Calculated properties

We ran r2SCAN+rVV10 on a surface N atom (bonded to 5 Ta, and to Si of the adsorbate; 0.6 Å below the adsorbate-free surface's top heavy atom) beside intact adsorbed SiH2(NHtBu)2 on distorted, bare (100) slab of cubic TaN (adsorbate coverage of 0.65 per nm²) (remark: the thin slab distorts; the surface is metastable, as it has a lower form) and found that its shortest N-Ta bond distance is 2.25 Å, its longest N–Ta bond length is 2.43 Å and its interatomic distance of the N-Si bond (substrate to adsorbate) is 1.73 Å.